DFT results

orthorhombic In3MgNi2Rh2 (space group Fmmm) by GGA-PBEsol => average DOS within approximately ±0.4 eV of the Fermi level 0.532 states/eV per atom, maximum zone-centre vibrational frequency of the computational cell 298.0 cm^-1, ΔH_mix relative to RhNiMg2 (P4/mmm) and RhNiIn2 (P4/mmm) -50.57 meV/atom
monoclinic FeRe2MnB4 (space group Pm) by HSE => average DOS within approximately ±0.4 eV of the Fermi level 0.293 states/eV per atom, spin polarisation of the electronic states near the Fermi level -10.71 %, maximum atom-resolved spin moment 3.462 μ_B
cubic Fe3Mn (space group Pm-3n) by GGA-PBEsol (remark: doubtful) => average DOS within approximately ±0.4 eV of the Fermi level 1.153 states/eV per atom, spin polarisation of the electronic states near the Fermi level -31.39 %, polycrystalline shear modulus in the Voigt-Reuss-Hill approximation 117.6 GPa, E_Hill 291.2 GPa, elastic stiffness constant C11 441.4 GPa, elastic stiffness constant C12 57.26 GPa
tetragonal InCu2O4 (space group I41/a) by HSE => average DOS within approximately ±0.4 eV of the Fermi level 0.156 states/eV per atom, spin polarisation of the electronic states near the Fermi level 100 %, maximum atom-resolved spin moment 0.467 μ_B